Computed values

AFI-AlPO4 (370 K, 5 bar) was studied in PBE-D3(BJ), where its energy above the quartz form equals 9.24 kJ/mol per T.
AFI-BPO4 (420 K, 7 bar) was studied in PBE-D3(BJ), where its energy above the quartz form equals 3.35 kJ/mol per T.
Within PBE-D3(BJ), SiO2 (framework type CHA) at T = 300 K and p = 1 bar is found to have an energy above the quartz form of 14.2 kJ/mol per T.
SiGeO4-STF at T = 325 K and P = 8 bar was studied in PBE-D3(BJ), where its energy above the quartz form equals 17.8 kJ/mol per T.